Calculated properties

1. Cs2CdO2 (space group #60): r²SCAN+rVV10 net magnetic moment 0.00 μB per atom